r²SCAN run on Mn3 Ti3 V2 (Immm, orthorhombic) finished: NN V–Mn separation = 2.41 Å, NN Ti–Mn separation = 2.52 Å
r²SCAN run on C3 Co3 Ta4 Y2 (C2/c, monoclinic) finished: NN Ta–C separation = 2.15 Å, NN Y–C separation = 2.48 Å, NN Ta–Co separation = 2.64 Å
r2SCAN+rVV10 run on C2H8NBr (P21/m) finished: NN H–N separation = 1.03 Å, NN C–H separation = 1.09 Å, NN H–Br separation = 2.31 Å
r²SCAN run on Au1 F6 Sr1 (P1̄, triclinic) finished: NN Au–F separation = 1.94 Å, NN Sr–F separation = 2.56 Å
r²SCAN run on Ni3 Ru3 V2 (Pmmm, orthorhombic) finished: dNN(Ni–Ni) = 2.51 Å, NN V–Ru separation = 2.53 Å, NN Ni–Ru separation = 2.55 Å
r²SCAN run on CaYbCu2Sb2 (P-3m1) finished: NN Cu–Sb separation = 2.56 Å, NN Yb–Cu separation = 3.17 Å, NN Ca–Sb separation = 3.28 Å
r²SCAN run on Ag2 Ca2 F7 (C2/m, monoclinic) finished: NN Ag–F separation = 2.12 Å, NN Ca–F separation = 2.22 Å
r2SCAN+U+rVV10 run on FeNpI6 (P-31m) finished: NN Fe–I separation = 2.86 Å, NN Np–I separation = 3.00 Å
r²SCAN run on La1 Mg1 Y2 (P4/mmm, tetragonal) finished: NN Y–Mg separation = 3.31 Å, NN La–Y separation = 3.66 Å
r2SCAN+rVV10 run on Ca(OH)I·4H₂O (P1̄, triclinic) finished: NN O–H separation = 0.97 Å, NN Ca–O separation = 2.38 Å, NN H–I separation = 2.53 Å
r²SCAN run on Cu1 La2 Sn3 (Cm, monoclinic) finished: NN Cu–Sn separation = 2.63 Å, NN La–Sn separation = 3.25 Å
r²SCAN run on Ag1 Au2 Mg4 Rh1 (R3̄m, rhombohedral) finished: NN Mg–Au separation = 2.73 Å, NN Mg–Rh separation = 2.73 Å, NN Mg–Ag separation = 2.81 Å
r²SCAN run on G-phase Ti₆Ni₇Al₁₆ finished: NN Ni–Al separation = 2.40 Å, NN Ti–Al separation = 2.71 Å
r²SCAN run on Y2PdAu3Ge4 (P-4m2) finished: NN Au–Ge separation = 2.47 Å, NN Pd–Ge separation = 2.56 Å, NN Y–Ge separation = 3.16 Å
r²SCAN run on V1 W7 (P4/mmm, tetragonal) finished: NN V–W separation = 2.72 Å, dNN(W–W) = 2.72 Å
r2SCAN+U run on Ca5 Mn1 O6 (C2/m, monoclinic) finished: NN Mn–O separation = 2.32 Å, NN Ca–O separation = 2.35 Å